DFT results

AFQMC on cohesion (with the RPA's size correction) predicts that LiBiSe2 in #166 has an auxiliary-field QMC cohesive energy E_coh of 3.19 eV atom⁻¹ and a ratio of the correlation contribution to the total cohesive energy of 59 %.
AFQMC on cohesion (with the RPA's size correction) predicts that monoclinic GaAlO3 has an auxiliary-field QMC cohesive energy E_coh of 5.69 eV atom⁻¹ and a ratio of the correlation contribution to the total cohesive energy of 33 %.
AFQMC on cohesion (with the RPA's size correction) gives BaZrO3 in #140 an auxiliary-field QMC cohesive energy E_coh of 6.88 eV atom⁻¹ and a ratio of the correlation contribution to the total cohesive energy of 33 %.
AFQMC on cohesion (with the RPA's size correction) gives YSc3O6 in #146 an auxiliary-field QMC cohesive energy E_coh of 7.12 eV atom⁻¹ and a ratio of the correlation contribution to the total cohesive energy of 30 %.
AFQMC on cohesion (with the RPA's size correction) predicts that RaBiO3 in #148 has an auxiliary-field QMC cohesive energy E_coh of 4.44 eV atom⁻¹ and a ratio of the correlation contribution to the total cohesive energy of 57 %.
AFQMC on cohesion (with the RPA's size correction) predicts that Ge2O(BO3)2 in Cm has an auxiliary-field QMC cohesive energy E_coh of 5.69 eV atom⁻¹ and a ratio of the correlation contribution to the total cohesive energy of 32 %.
AFQMC on cohesion (with the RPA's size correction) predicts that BeO in F-43m has an auxiliary-field QMC cohesive energy E_coh of 6.16 eV atom⁻¹ and a ratio of the correlation contribution to the total cohesive energy of 24 %. Measurements on BeO (P63mc) find a cohesive energy of 1172 kJ/mol (heats of formation).
AFQMC on cohesion (with the RPA's size correction) gives Cu2S in #36 an auxiliary-field QMC cohesive energy E_coh of 3.61 eV atom⁻¹ and a ratio of the correlation contribution to the total cohesive energy of 55 %. Measurements on Cu2S (phase not stated) find a cohesive energy of 3.55 eV per atom (heats of formation).